Simulation summary

Q: What does PBEsol give for TaNb$_2$P$_3$ (No. 9)?
A: The bulk modulus K is 209 GPa.

Q: What does PBE give for the (001) surface of orthorhombic MnP (Pnma) (8.8 Å film)?
A: The ⟨d$_{NN}$⟩ is 2.281 Å, the height difference between the highest and lowest nuclei in the film is 8.039 Å and the minimum interatomic distance is 2.247 Å.